First-principles data

amorphous HfO2 on amorphous Al2O3, O atom (bonded to 3 Al at 1.79 to 1.89 Å; 7.6 Å from the defect's centre; 2.8 Å into the amorphous Al2O3 from the interface) at interstitial H (charge -1; 2.3 Å into the amorphous HfO2 from the interface) in a stack; HSE06 ΔSCF (remark: atoms' shifts narrowly missed their lab check; one small model of the interface); core-level O 1s binding-energy shift (relative to the same atom without the defect): -0.12 eV